Simulation summary

Crystal; Space group; System; Theory; Remark; Result
C1 Si1; Cm, #8; (010) surface, thickness t = 5.6 Å; DFT-PBE; -; average DOS within approximately ±0.2 eV of the Fermi level 0.272 states/eV per atom
Ni2In3 intermetallic; P-3m1, #164; (10-10) surface, thickness t = 11.3 Å; DFT-PBE; -; average DOS within approximately ±0.2 eV of the Fermi level 0.497 states/eV per atom
iron gallium arsenide Fe2GaAs; P21, #4; (100) surface, thickness t = 4.5 Å; DFT-PBE; doubtful; average DOS within approximately ±0.2 eV of the Fermi level 1.288 states/eV per atom
CrB-type HfNi; -; -; DFT-PBE; -; "average DOS within approximately ±0.2 eV of the Fermi level 0.675 states/eV per atom; mean Fermi velocity ⟨v_F⟩ 3.266 10⁵ m/s"
β-ZrSi; Cmcm; (001) surface, 17.0 Å film; DFT-PBE; -; average DOS within approximately ±0.2 eV of the Fermi level 0.376 states/eV per atom
α-Bi2Pd; C2/m, #12; (001) surface, thickness t = 16.8 Å; DFT-PBE; -; average DOS within approximately ±0.2 eV of the Fermi level 0.507 states/eV per atom
Sb1 Se4 V1; P2/m, #10; -; DFT-PBE; -; "average DOS within approximately ±0.2 eV of the Fermi level 0.610 states/eV per atom; spin polarization P close to the Fermi level 43.51 %; largest on-site spin moment 0.902 μB"
CoPdGe2; Pmn21; (100) surface, 6.8 Å film; DFT-r2SCAN; -; average DOS within approximately ±0.2 eV of the Fermi level 0.521 states/eV per atom
copper selenide CuSe2; Pnnm, #58; (100) surface, thickness t = 12.5 Å; r2SCAN+rVV10; -; average DOS within approximately ±0.2 eV of the Fermi level 0.455 states/eV per atom
Cd3In intermetallic; R-3m, #166; (10-10) surface, thickness t = 4.8 Å; DFT-PBEsol; -; average DOS within approximately ±0.2 eV of the Fermi level 0.424 states/eV per atom
Ge1 Mo1 Si1; I4mm, #107; (110) surface, thickness t = 4.6 Å; rev-vdW-DF2; -; average DOS within approximately ±0.2 eV of the Fermi level 0.722 states/eV per atom
Mo2Ga5 intermetallic; P4/mbm, #127; (100) surface, thickness t = 13.7 Å; DFT (LDA); -; average DOS within approximately ±0.2 eV of the Fermi level 0.565 states/eV per atom
YAgPb intermetallic; P-62m, #189; (10-10) surface, thickness t = 6.5 Å; DFT-PBE; doubtful; average DOS within approximately ±0.2 eV of the Fermi level 0.379 states/eV per atom
LiFeAs; P4/nmm; -; DFT-PBE; -; "average DOS within approximately ±0.2 eV of the Fermi level 0.599 states/eV per atom; spin polarization P close to the Fermi level -47.08 %; largest on-site spin moment 0.391 μB"
niobium tungsten telluride NbWTe4; Cm, #8; nanosheet, 1-layer; DFT-PBE; -; average DOS within approximately ±0.2 eV of the Fermi level 0.645 states/eV per atom
platinum arsenide PtAs2; P-3m1, #164; (11-20) surface, thickness t = 9.0 Å; PW91; -; average DOS within approximately ±0.2 eV of the Fermi level 0.587 states/eV per atom
yttrium phosphide YP; Fm-3m, #225; (001) surface, thickness t = 22.4 Å; DFT-r2SCAN; -; average DOS within approximately ±0.2 eV of the Fermi level 0.061 states/eV per atom
HfCd intermetallic; P4/nmm, #129; (110) surface, thickness t = 8.6 Å; r2SCAN+D3(BJ); -; average DOS within approximately ±0.2 eV of the Fermi level 0.743 states/eV per atom
tantalum titanium carbide Ta2TiC3; P-3m1, #164; -; DFT-r2SCAN; -; average DOS within approximately ±0.2 eV of the Fermi level 0.300 states/eV per atom
Au; -; film with its surfaces parallel to the (111) planes, approximately 12 Å thick; DFT-PBEsol; -; average DOS within approximately ±0.2 eV of the Fermi level 0.303 states/eV per atom
RhPtPb4 intermetallic; Cmme, #67; (110) surface, thickness t = 7.6 Å; DFT-PBE; -; average DOS within approximately ±0.2 eV of the Fermi level 0.752 states/eV per atom
B1 P1 Ta2; R-3m, #166; -; DFT-PBEsol; -; "average DOS within approximately ±0.2 eV of the Fermi level 0.372 states/eV per atom; mean Fermi velocity ⟨v_F⟩ 4.523 10⁵ m/s"
CoCu3; Pmmm; (110) surface, 8.1 Å film; BLYP; -; "average DOS within approximately ±0.2 eV of the Fermi level 0.947 states/eV per atom; spin polarization P close to the Fermi level -61.00 %; largest on-site spin moment 1.617 μB"
PtCu3 intermetallic; C2/m, #12; (010) surface, thickness t = 6.8 Å; DFT-PBEsol; doubtful; average DOS within approximately ±0.2 eV of the Fermi level 0.418 states/eV per atom